With DFT-r2SCAN, we obtain for a dilute Si solute in Nb2C (space group Pnma) (remark: it replaces C; with a chemical potential of -1.77 eV for the replaced atom) a heat of solution from its element of 1.23 eV.